Computed values

Formula & Symmetry & System & Functional & Remark & Result \\
\hline
In6NP3As2 & Pm & neutral In vacancy (site 5 of 6), 24-atom cell & DFT-r2SCAN & doubtful & M$_{tot}$ per cell 1 μ_B \\
monoclinic K$_{3}$NaZn$_{2}$Sn$_{2}$ & Pm & neutral missing K atom (site 3 of 3), supercell of 32 atoms & DFT-r2SCAN & doubtful: the moment doesn't fit the electron count, so bands are partly filled on this k-mesh & M$_{tot}$ per cell 0.750 μ_B; largest on-site spin moment 0.073 μ_B \\
trigonal ordered Sc$_{0.5}$In$_{0.5}$N & P3m1 & substitutional Ca on the Sc site (site 2 of 2), 1-in-8 replacement & DFT-PBEsol & - & M$_{tot}$ per cell 0.944 μ_B; largest on-site spin moment 0.148 μ_B \\
orthorhombic magnesium orthovanadate (Mg$_{3}$V$_{2}$O$_{8}$) & Cmce & substitutional As on the Mg site (site 1 of 2), 1-in-6 replacement & DFT-PBEsol & - & M$_{tot}$ per cell 1 μ_B; largest on-site spin moment 0.319 μ_B \\
trigonal K$_{3}$Nb$_{2}$BiO$_{9}$ & P$\bar{3}$m1 & substitutional N on the O site (next to 2 Nb), 1-in-18 replacement & DFT-PBEsol & - & M$_{tot}$ per cell 1 μ_B; largest on-site spin moment 0.478 μ_B \\
Zn4In4PO9 & Cm & far pair & DFT-PBEsol & doubtful: the moment doesn't fit the electron count, so bands are partly filled on this k-mesh & M$_{tot}$ per cell 1.717 μ_B; largest on-site spin moment 0.368 μ_B \\
triclinic InGa$_{6}$P$_{7}$ & P1 & neutral missing P atom (site 3 of 4), supercell of 28 atoms & DFT-HSE06 & doubtful & M$_{tot}$ per cell 0.500 μ_B; largest on-site spin moment 0.066 μ_B \\
SrLaPSe & R3m & neutral Sr-on-La antisite, 28-atom cell & WC & doubtful & M$_{tot}$ per cell 0.085 μ_B; largest on-site spin moment 0.012 μ_B \\
Sr2ScRuO6 & No. 148 & neutral point defect Li(i), 30-atom cell & r²SCAN-L & not the ground state & M$_{tot}$ per cell 8 μ_B; largest on-site spin moment 1.810 μ_B \\
orthorhombic Mg$_{2}$MnGaN$_{4}$ & Pmn2$_{1}$ & neutral Ga on the Mn site, supercell of 32 atoms & DFT-r2SCAN & - & M$_{tot}$ per cell 4 μ_B; largest on-site spin moment 1.605 μ_B \\
TiVSn2S8 & C2/m & neutral V interstitial, 24-atom cell & HISS & - & M$_{tot}$ per cell 7 μ_B; largest on-site spin moment 2.610 μ_B \\
monoclinic MgMoF$_{5}$ & C2/c & substitutional Sc on the Mg site, 1-in-4 replacement & DFT-PBEsol & not the ground state & M$_{tot}$ per cell 11 μ_B; largest on-site spin moment 1.723 μ_B \\